Computed values

reaction RuO(dmpd)* → Ru(dmpd)* + O* on Ru(10-15), dmpd: 2,4-dimethylpentadienyl by rev-vdW-DF2 (remark: this method puts whole depositions too far uphill) → ΔE_rxn (species adsorbed separately) -0.59 eV
CH2OH* -> CHOH* + H* on γ-TiAl(110) with Al termination by r²SCAN+rVV10//rev-vdW-DF2 (remark: not checked against measurements; the slab's lower magnetic state isn't used) → ΔE_rxn (species adsorbed separately) -0.15 eV
SiN* → N* + Si* on Ir(111) by RPBE//rev-vdW-DF2 (remark: not checked against measurements) → ΔE_rxn (species adsorbed separately) -0.61 eV
otherwise H-covered Ge(001)-2×1, strained by −3.0% in its plane, reaction Cl* + H* → HCl(g) (recombinative desorption) at the two atoms of one dimer (Ge-Cl and Ge-H), 2.41 nm² cell by r²SCAN+rVV10 (remark: not checked against measurements) → reaction energy including product desorption 2.09 eV, reaction energy to the adsorbed products, before desorption 1.78 eV, energy needed to release the adsorbed product into the gas phase 0.31 eV
NH3* + Cl* → NH2* + HCl* on the Si-terminated TiSi(210) surface (b < c < a) by RPBE//rev-vdW-DF2 (remark: not checked against measurements) → ΔE_rxn (species adsorbed separately) 1.55 eV
clean Mo(110), reaction BuCCH → C6H9* + H* (by C-H scission; BuCCH = 1-hexyne), 1.12 nm² surface unit cell by rev-vdW-DF2//r²SCAN+rVV10 (remark: not checked against measurements) → energy of the adsorbed products relative to the separated reactants -4.28 eV
non-crystalline SiO2 with 4.1 surface OH groups per square nanometer, reaction OH* + tBuCOOH → O2CtBu* + H2O (tBuCOOH = pivalic acid), 1.45 nm² surface unit cell by HSE06-D3(BJ)//r²SCAN+rVV10 (remark: not checked against measurements; one patch of a glass that a learned potential made; the slab has a lower form) → energy of the adsorbed products relative to the separated reactants -0.43 eV, reaction energy including product desorption, relative to the separated reactants -0.16 eV, energy cost of desorbing the volatile by-product 0.28 eV
reaction AlH(dmap)* → Al(dmap)* + H* on Cu(111), dmap: 1-dimethylamino-2-propoxide by optB88-vdW//rev-vdW-DF2 (remark: this method puts whole depositions too far uphill) → ΔE_rxn (species adsorbed separately) -0.11 eV
F-covered W(110) (8.0 F atoms per nm² on the terrace), etch step *WOF + *F → WOF2(g) (the W is an adatom, and takes F from the terrace), surface unit cell of 1.13 nm² by r²SCAN+rVV10 (remark: not checked against measurements) → ΔE_rxn with the product adsorbed in its lowest-energy form found 0.03 eV
the reaction SiHF* → SiH* + F* on Rh(111) by RPBE//rev-vdW-DF2 (remark: not checked against measurements) → ΔE_rxn (species adsorbed separately) 1.18 eV
the reaction SiN* → N* + Si* on Al-terminated RuAl(100) by optB88-vdW//rev-vdW-DF2 (remark: not checked against measurements) → ΔE_rxn (species adsorbed separately) 0.29 eV
reaction Ru(EtCp)* + H* → Ru* + EtCpH* on Ru/Si-terminated CsCl-type RuSi(110), EtCpH: 1-ethylcyclopentadiene by optB88-vdW//rev-vdW-DF2 (remark: this method puts whole depositions too far uphill) → ΔE_rxn (species adsorbed separately) 1.49 eV
MoF5* + H* -> MoF4* + HF* step on the Si-terminated tetragonal MoSi2(112) slab by rev-vdW-DF2 (remark: this method puts whole depositions too far uphill) → ΔE_rxn (species adsorbed separately) 1.02 eV
δ-Ni2Si(100) (axes b < a < c), Ni-terminated: cyclo[CH2CH2CH2CH2CH]* → cyclo[CH2CH2CH2CHCH]* + H* by r²SCAN+rVV10//rev-vdW-DF2 (remark: not checked against measurements) → ΔE_rxn (species adsorbed separately) -0.29 eV
Si(111) terminated with one H per outermost Si atom, etch step H(g) → H (on the site's own Si), with the surface's Si-Si (the named bond) parted, which frees SiH2(OH)2 (the first reaction of H• near the Si-Si back bond of (*Si)SiH(OH)2), surface unit cell of 1.15 nm² by HSE06-D3(BJ)//r²SCAN+rVV10 with a CCSD(T) cluster correction (remark: not checked against measurements; its electronic state is in doubt) → reaction energy from the separated reactants to the product -1.26 eV
a-SiCN:H with 39 at.% H (modeled as Si36N22C28H54), reaction Si-CH3 + CH3OH → Si-OCH3 + CH4 of one molecule with one Si-CH3 bond, one bond selected for low ETS, r = 1.87 Å, θ(Si–C–X) = 109°/110°/114°, nearest neighbors of attacked Si: 2 N and 2 C, of leaving C: 3 H and 1 Si by r²SCAN+rVV10 (remark: this method missed its lab check on reaction energies; the glass is a bond-switching model) → energy change on reaction (starting from the free gas and the empty glass, by-product lost to the gas phase, negative if energetically favoured) -1.56 eV